1. amorphous SiO2 film surface with an areal OH density of 4.1/nm², reaction O-[C3H9Si]* + Hf(MeCp)2Me2 → O-Hf(MeCp)2Me* + [C3H9Si]Me (Hf(MeCp)2Me2 = dimethylbis(methylcyclopentadienyl)hafnium) at a full inhibitor layer of (dimethylamino)trimethylsilane (bound by SiMe3(NMe2) + H* → SiC3H9* + C2H7N; 2.8 per nm²), less one molecule per cell,, supercell area 1.45 nm², p_gas = 10 Pa: transition-state theory on r²SCAN+rVV10 (remark: not checked against measurements; a higher saddle may lie on the way; from a constrained structure, not a true saddle; one patch of a glass that a learned potential made; the slab has a lower form; with estimated vibrations) log10 of the prefactor of the reaction from the adsorbed state in s⁻¹ (250 °C) 12.2, log10 of the rate constant of the reaction from the adsorbed state in s⁻¹ (250 °C) -19.9
2. bare (0001) face of ruthenium, reaction Hf(NMe2)4 → Hf(NMe2)3* + NMe2* (Hf(NMe2)4 = tetrakis(dimethylamido)hafnium) at a full inhibitor layer of methoxytrimethylsilane (bound by SiMe3(OMe) → SiC4H11O* + ½ H2; 2.5 per nm²), supercell area 1.57 nm², p_gas = 10 Pa: transition-state theory on r²SCAN+rVV10 (remark: not checked against measurements; from a constrained structure, not a true saddle; the inhibitors move aside, over an unknown barrier; with estimated vibrations) log10 of the prefactor of the reaction from the adsorbed state in s⁻¹ (250 °C) 8.6, log10 of the rate constant of the reaction from the adsorbed state in s⁻¹ (250 °C) -1.7